[r2SCAN] amorphous InGaZnO4 (a-InGaZnO4), O atom (bonded to 1 In, 2 Ga and 1 Zn; 2.58 Å from the defect) at an O vacancy holding two H (charge +2; as one H on metal and a hydroxyl; the missing O was bonded to 2 In and 1 Ga; nearest metals Ga at 1.8 Å, In at 2.1 Å, In at 3.0 Å, Ga at 3.7 Å and Ga at 3.7 Å) (remark: not checked against measurements; a learned potential made the glass; without the cell's charged background, about 0.2 eV higher per unit of positive charge; with the core hole its sign may differ): O 1s BE shift (initial state only) vs. mean O BE of the defect-free film = 0.75 eV, O 1s binding energy shift without final-state effects, relative to the same atom in the absence of the defect = 0.20 eV